a-Si3N4 surface bearing 4.3 NH2 groups and 4.3 NH groups per nm², reaction N-[C3H7Cl2Si]* + Hf(NMe2)4 → N-Hf(NMe2)3* + [C3H7Cl2Si]NMe2 (Hf(NMe2)4 = tetrakis(dimethylamido)hafnium) at a full inhibitor layer of trichloro(propyl)silane (bound by Si(nPr)Cl3 + H* → SiC3H7Cl2* + HCl; 2.6 per nm²), less one molecule per cell,, 1.16 nm² cell, gas at 10 Pa by transition-state theory on r²SCAN+rVV10 (remark: not checked against measurements; a higher saddle may lie on the way; from a constrained structure, not a true saddle; its edge-sharing tetrahedra may be unusually reactive; one patch of a glass that a learned potential made; the separated products may be too high; the slab has a lower form; with estimated vibrations) -> log10 of net reaction events per site per second at 150 °C, disregarding competing reactions -32.9, log10 of net reaction events per site per second at 250 °C, disregarding competing reactions -27.9, log10 of net reaction events per site per second at 350 °C, disregarding competing reactions -24.5
amorphous Al2O3 with 7.2 OH per nm², reaction SiMe3Cl → SiC3H9* + Cl* (SiMe3Cl = chlorotrimethylsilane), 1.11 nm² cell, gas at 10 Pa by transition-state theory on optB88-vdW//r²SCAN+rVV10 (remark: r2SCAN+rVV10 missed its lab check on sticking probabilities; one patch of a glass that a learned potential made; the product can fall back, so it assumes a further step that takes 1 s; the slab has a lower form; with estimated vibrations) -> log10 of net reaction events per site per second at 150 °C, disregarding competing reactions -3.8, log10 of net reaction events per site per second at 250 °C, disregarding competing reactions -5.8, log10 of net reaction events per site per second at 350 °C, disregarding competing reactions -7.2, log10 of net reaction events per site per second at 450 °C, disregarding competing reactions -8.2
amorphous SiO2 with 4.1 OH/nm², reaction OH* + Hacac → acac* + H2O (Hacac = acetylacetone (enol)), 1.45 nm² cell, gas at 10 Pa by transition-state theory on ωB97M-V//r²SCAN+rVV10 (remark: r2SCAN+rVV10 missed its lab check on sticking probabilities; a higher saddle may lie on the way; one patch of a glass that a learned potential made; the slab has a lower form) -> log10 of net reaction events per site per second at 150 °C, disregarding competing reactions -6.1, log10 of net reaction events per site per second at 250 °C, disregarding competing reactions -5.4, log10 of net reaction events per site per second at 350 °C, disregarding competing reactions -4.8, log10 of net reaction events per site per second at 450 °C, disregarding competing reactions -4.4
amorphous HfO2 with 6.7 OH/nm², reaction MeSH → SMe* + H* (by S-H scission; MeSH = methanethiol), 1.19 nm² cell, gas at 10 Pa by transition-state theory on r²SCAN+rVV10 (remark: this method missed its lab check on sticking probabilities; one patch of a glass that a learned potential made; other bonds change too; the product can fall back, so it assumes a further step that takes 1 s; with estimated vibrations) -> log10 of net reaction events per site per second at 150 °C, disregarding competing reactions -3.9, log10 of net reaction events per site per second at 250 °C, disregarding competing reactions -5.5, log10 of net reaction events per site per second at 350 °C, disregarding competing reactions -6.6, log10 of net reaction events per site per second at 450 °C, disregarding competing reactions -7.3
clean Ru(0001), reaction [C2H3O2]* + Ru(EtCp)2 → EtCp* + [C2H3O2]Ru(EtCp)* (Ru(EtCp)2 = bis(ethylcyclopentadienyl)ruthenium) at a full inhibitor layer of acetic acid (bound by AcOH → C2H3O2* + ½ H2; 7.6 per nm²), 1.57 nm² cell, gas at 10 Pa by transition-state theory on optB88-vdW//r²SCAN+rVV10 (remark: not checked against measurements; from a constrained structure, not a true saddle; its electronic state is in doubt; the final products' energy is unknown; with estimated vibrations) -> log10 of net reaction events per site per second at 150 °C, disregarding competing reactions -87.9, log10 of net reaction events per site per second at 250 °C, disregarding competing reactions -71.4, log10 of net reaction events per site per second at 350 °C, disregarding competing reactions -60.1
clean TiN(100) surface, reaction HBpin → C6H12BO2* + H* (by C-H scission, with the H going to the surface's N; HBpin = pinacolborane), 1.16 nm² cell, gas at 10 Pa by transition-state theory on rev-vdW-DF2//r²SCAN+rVV10 (remark: this method missed its lab check on sticking probabilities; the product can fall back, so it assumes a further step that takes 1 s; with estimated vibrations) -> log10 of net reaction events per site per second at 150 °C, disregarding competing reactions -13.6, log10 of net reaction events per site per second at 250 °C, disregarding competing reactions -11.6, log10 of net reaction events per site per second at 350 °C, disregarding competing reactions -11.8, log10 of net reaction events per site per second at 450 °C, disregarding competing reactions -11.9
bare Cu(111), reaction [C6H4N3]* + HfCp(NMe2)3 → NMe2* + [C6H4N3]Hf(C5H5)(NMe2)2* (HfCp(NMe2)3 = (cyclopentadienyl)tris(dimethylamido)hafnium) at a full inhibitor layer of benzotriazole (bound by benzotriazole → C6H4N3* + ½ H2; 4.7 per nm²), less one molecule per cell,, 1.48 nm² cell, gas at 10 Pa by transition-state theory on optB88-vdW//r²SCAN+rVV10 (remark: not checked against measurements; a higher saddle may lie on the way; a surface atom is drawn up, over an unknown barrier; from a constrained structure, not a true saddle; with estimated vibrations) -> log10 of net reaction events per site per second at 150 °C, disregarding competing reactions -16.9, log10 of net reaction events per site per second at 250 °C, disregarding competing reactions -14.2, log10 of net reaction events per site per second at 350 °C, disregarding competing reactions -13.3
clean Mo(110), reaction Mo(MeCp)(CO)2(NO) → O* + C8H7MoNO2* (Mo(MeCp)(CO)2(NO) = dicarbonyl(methylcyclopentadienyl)(nitrosyl)molybdenum) at a full inhibitor layer of butanethiol (bound by BuSH → C4H9S* + ½ H2; 5.9 per nm²), 1.54 nm² cell, gas at 10 Pa by transition-state theory on optB88-vdW//r²SCAN+rVV10 (remark: not checked against measurements; from a constrained structure, not a true saddle; the final products' energy is unknown; the top may be a constrained point on the way into the layer; with estimated vibrations) -> log10 of net reaction events per site per second at 150 °C, disregarding competing reactions -45.2, log10 of net reaction events per site per second at 250 °C, disregarding competing reactions -37.4, log10 of net reaction events per site per second at 350 °C, disregarding competing reactions -32.0
clean W(110), reaction Hf(NMe2)4 → C8H23HfN4* + H* (by C-H scission; Hf(NMe2)4 = tetrakis(dimethylamido)hafnium) at a full inhibitor layer of butylamine (bound by BuNH2 → C4H10N* + ½ H2; 6.1 per nm²), less one molecule per cell,, 1.48 nm² cell, gas at 10 Pa by transition-state theory on r²SCAN+rVV10 (remark: not checked against measurements; from a constrained structure, not a true saddle; the final products' energy is unknown; with estimated vibrations) -> log10 of net reaction events per site per second at 150 °C, disregarding competing reactions -56.3, log10 of net reaction events per site per second at 250 °C, disregarding competing reactions -46.8, log10 of net reaction events per site per second at 350 °C, disregarding competing reactions -40.4